crystal & system & theory & remark & result \\
\hline
clean Mo(110) & C atom (bonded to H and 2 C, and to 3 Mo of the surface; one of 2 alike) of intact adsorbed NiCp2, adsorbed at a surface density of 0.89 × 10¹⁴ per cm² & RPBE ΔSCF on r2SCAN+rVV10 geometries & not checked against measurements; partly dissociated, with a bond stretched by over 18%; at best metastable, as a reacted form is lower & C 1s BE shift from C with 4 bonded H neighbors in CH$_4$ vapor (WF of the adsorbate-free surface added) -1.91 eV \\
bare β-Si$_3$N$_4$ (0001) surface & C atom (in C2H5; bonded to 2 H and C, and to Si of the surface) of reacted C2H6 (split into C2H5 (on Si) and H (on N)), adsorbed at a surface density of 0.67 × 10¹⁴ per cm² & PBEsol ΔSCF on r2SCAN+rVV10 geometries & not checked against measurements; the surface is metastable, as it has a lower form; other products may be lower & ΔE$_B$(C 1s) relative to C coordinated by 3 H and one C in C$_2$H$_6$ gas -1.49 eV \\
α-cristobalite SiO2(101) with 4.9 single silanols per nm² & C atom (in a molecule with no bond to the surface; bonded to H and 2 C; one of 5 alike) of intact adsorbed PhSH, coverage 0.61 per nm² & HSE06 ΔSCF on r2SCAN+rVV10 geometries & not checked against measurements & core-level C 1s binding-energy shift (relative to C bonded to H and 2 C in gaseous PhSH, a mean over 5 such atoms) -0.10 eV \\
hydroxylated monoclinic HfO2(001), with 7.6 bridging OH per nm² & C atom (bonded to H and 2 C; one of 3 alike) of intact adsorbed HfCp(NMe2)3, coverage 0.95 per nm² & HSE06 ΔSCF on r2SCAN+rVV10 geometries & not checked against measurements; partly dissociated, with a bond stretched by over 18%; at best metastable, as a reacted form is lower & ΔE$_B$(C 1s) vs. C bonded to H, 2 C and Hf in HfCp(NMe2)3(g) -1.53 eV \\